Compound  Symmetry  Method  Remark  net spin moment [μB per atom]
Zr2Tb2O7  #227  r²SCAN  4f moments left out  0.00